{"formula": "Cu adatom on fcc Cu(110)", "case": "unreconstructed surface, larger 160-site supercell", "xc": "PBEsol", "remark": "the same calculation in r2SCAN missed its lab check", "energy barrier to migration parallel to [-110] [eV]": 0.31, "diffusion barrier Em perpendicular to [-110] [eV]": 0.37}
{"formula": "indium gallium zinc oxide", "sg": "R3m", "case": "substitutional silicon on the indium site (Si(In))", "xc": "HSE06 + a hydrogenic model with r²SCAN's band mass", "remark": "the host's gap may be too narrow; this method missed its lab check", "ε(0/+1) − Ev [eV]": 3.01, "Ec − ε(0/+1) [eV]": 0.03}
{"formula": "unsupported (001) nanosheet of 5 cation layers taken from the Pbcn polymorph of TiO₂ (isostructural with α-PbO₂)", "case": "indices defined for lattice constants 4.5, 5.5, 4.9 Å, nothing adsorbed", "xc": "one-shot HSE06 on r²SCAN+rVV10 orbitals and geometries", "remark": "not checked against measurements; the k-mesh can miss a band edge", "mean ionization potential (IP) of the top and bottom surfaces [eV]": 7.90}
{"formula": "the gas-phase reaction Ga(dmp)3 → Ga(dmp)2 + dmp", "case": "dmp: 3-dimethylaminopropyl", "xc": "PBE0-D3(BJ)", "interatomic distance from gallium to the carbon atom of the leaving ligand in the reactant [angstrom]": 1.996, "interatomic distance from gallium to the nitrogen atom of the leaving ligand in the reactant [angstrom]": 4.819, "total Wiberg-Mayer bond index to the leaving ligand": 0.82, "reciprocal of the compliance constant of the bond that breaks [N/m]": 202, "q_Bader(LG), reactant (LG = leaving group) [e]": -0.48, "electronic bond dissociation energy without fragment relaxation [kJ mol⁻¹]": 361}
{"formula": "gaseous Al(C5Me5)Me2⁺", "case": "doublet, cation of: dimethyl(pentamethylcyclopentadienyl)aluminium", "xc": "ωB97X-D3(BJ)", "Hirshfeld charge on Al [e]": 0.53, "Hirshfeld charge on the pentamethylcyclopentadienyl ligand [e]": 0.70, "stockholder (Hirshfeld) charge on each methyl ligand [e]": -0.11, "Hirshfeld ρs(Al)": 0.03, "Hirshfeld spin population on the pentamethylcyclopentadienyl ligand": 0.85, "sum of Hirshfeld atomic spin populations within each CH3 ligand": 0.06}
{"formula": "initially bare a-HfO₂ with 2.5 HBr adsorbed per nm²", "case": "surface area of 1.20 nm² per cell", "xc": "r²SCAN+rVV10", "remark": "a rebuilt layer, which a real surface needn't reach; one patch of a glass that a learned potential made", "Q_Bader (mean) of added H bound to 1 O [e]": 0.61, "mean H-O bond length for added hydrogen bonded to 1 O [angstrom]": 0.969}
{"formula": "amorphous SiO₂ film surface with an areal OH density of 4.1/nm²", "case": "reaction O-[C4H12NSi]* + Ru(EtCp)2 → O-Ru(EtCp)* + [C4H12NSi]EtCp (Ru(EtCp)2 = bis(ethylcyclopentadienyl)ruthenium) at a full inhibitor layer of bis(dimethylamino)dimethylsilane (bound by SiMe2(NMe2)2 + H* → SiC4H12N* + C2H7N; 2.1 per nm²), 1.45 nm² supercell, gas pressure 10 Pa", "xc": "transition-state theory on HSE06-D3(BJ)//r²SCAN+rVV10", "remark": "not checked against measurements; from a constrained structure, not a true saddle; one patch of a glass that a learned potential made; the final products' energy is unknown; the slab has a lower form; with estimated vibrations", "log10(r_net / s⁻¹) per site at 150 °C, competing reactions neglected": -48.0, "log10(r_net / s⁻¹) per site at 250 °C, competing reactions neglected": -39.5, "log10(r_net / s⁻¹) per site at 350 °C, competing reactions neglected": -33.7}
{"formula": "4H-SiC(0001) surface with each topmost Si atom terminated by one H", "case": "band of the rock of CH3 bonded to Si (the 2nd highest in wavenumber of 3 such; 2 modes per cell) at the reacting site after the step Si-H* + SiMe3(NMe2) → Si-SiMe3* + HNMe2, in-plane cell area of 1.0 nm²", "xc": "r²SCAN+rVV10", "remark": "the product may have lower forms", "assigned motion's contribution to the vibrational band [%]": 74}